Compound & Space group & System & Functional & Remark & Isotropic ⁷³Ge hyperfine coupling a [MHz] & Axial ⁷³Ge hyperfine coupling b (A∥ = a + 2b) [MHz] \\
\hline
zinc-blende SiGe & F-43m & vacancy of Ge next to interstitial F, an ordered alloy, charge -2, spin 1/2, about Cs symmetry, nucleus: Ge with 3 Si at 2.39 to 2.45 Å, with the most spin, mean of 2 alike & r²SCAN on HSE06 geometries & the isotropic part lacks core polarization & -199 & -9.03 \\